Computed values

wurtzite ZnO co-doped with Na (16.7% of cation sites) and Y (16.7% of cation sites), stress-free, one quasi-random Zn32Na8Y8O48 cell, single domain
functional: GGA-PBEsol
remark: the same calculation in r2SCAN+rVV10 missed its lab check; functionals disagree widely
d33,f with in-plane substrate clamping, along c: 18.32 pm/V

non-crystalline In–Ga–Zn oxide with [In]:[Ga]:[Zn] = 1:2:1, nearest metal to an H on metal at an O vacancy holding one H (charge -1; with two electrons trapped on metals)
functional: LAK ΔSCF on r²SCAN geometries
remark: not checked against measurements; a learned potential made the glass; without the cell's charged background, about 0.2 eV higher per unit of positive charge; some sites may ionize in a larger cell; some sites include a lasting rearrangement of the glass; most sites are probably less stable than at charge +1
Zn 2p core-level shift (CLS) averaged over 9 Zn sites and referenced to the mean Zn binding energy in the defect-free film: 0.10 eV
lowest Zn 2p binding energy shift among 9 Zn sites with respect to the Zn average in the defect-free film: -0.45 eV
ΔBE(Zn 2p) relative to the Zn mean in the defect-free film (max of 9 Zn sites): 0.34 eV
average Zn 2p binding energy of the 5 sites bonded to 3 O and 1 H minus the average for Zn in the defect-free film: 0.14 eV
average Zn 2p binding energy of the 4 sites bonded to 4 O and 1 H minus the average for Zn in the defect-free film: 0.03 eV

monoclinic HfO2 (P21/c), N on O's site next to interstitial Cu, charge -1, spin 1/2, on the O site with 4 Hf at a mean 2.20 Å, about C1 symmetry, nucleus: O with 4 Hf at 2.06 to 2.34 Å and 1 Cu at 2.24 Å, 2.24 Å from the atom with the most spin
functional: HSE
remark: this charge is never the stable one
smallest-magnitude principal value of the ¹⁷O hyperfine tensor: -33.6 MHz
intermediate-magnitude principal value of the ¹⁷O hyperfine tensor: -33.8 MHz
largest-magnitude principal value of the ¹⁷O hyperfine tensor: -61.8 MHz
core contribution to the ¹⁷O Fermi contact term: 6.92 MHz

a-In-Sc-O (In:Sc = 5:1) containing an H_i defect, mean over sites, Fermi level at the conduction band minimum, against ½H2
functional: HSE
remark: a learned potential made the glass; not checked against measurements; some of its traps are shallow in r2SCAN, and may ionise in a larger cell
defect formation energy, q = -1: 0.71 eV

ordered Hf0.5Zr0.5O2 (Pc, monoclinic), (Al_Zr + Al_Zr) complex, polar orthorhombic phase, Hf and Zr in alternate (001) planes, charge -1, spin 1/2, about C1 symmetry, nucleus: Zr with 7 O at 2.04 to 2.32 Å, 3.55 Å from the atom with the most spin
functional: r²SCAN on HSE06 geometries
remark: this charge is never the stable one
C_Q(⁹¹Zr): -20.4 MHz
Voronoi spin population of the atom: 0.001 electrons

gas-phase ion-pair formation e⁻ + MnEt(CO)4 → Mn(CO)4⁻ + C2H5⁺ + e⁻
functional: PBE0-D3(BJ)//ωB97X-D3(BJ)
remark: not checked against measurements
thermodynamic threshold energy at 0 K: 8.40 eV

α-cristobalite SiO2(101) with a single-silanol density of 4.9 nm⁻², reaction La-O-H* + SiCl4 → La-O-SiCl3* + HCl (next cycle's ligand exchange; following O-H* + LaCp3 → O-La(C5H5)2* + CpH and then O-La(C5H5)2* + H2O → O-La(C5H5)(OH)* + CpH and then O-La(C5H5)(OH)* + H2O → O-La(OH)2* + CpH; the grafted La is bonded to two O and two OH of the surface), 1.63 nm² cell
functional: r²SCAN+rVV10
remark: the starting surface has a lower form
outward dipole of the supercell after the reaction and removal of any gaseous by-product, minus that of the pre-reaction surface: -0.29 e Å

migration of the N atom from a deeper site toward the Al-terminated (110) surface of Al3Ti, the most weakly bound atom of an adsorbed layer of 5.7 N atoms/nm² (4 per cell), with the others left on the surface, from its most stable site 2.15 to 5 Å deep to that up to 2.15 Å deep
functional: BEEF-vdW on rescaled rev-vdW-DF2 geometries
remark: not checked against measurements; a lower route may have been missed
overall barrier height excluding zero-point energy: 0.81 eV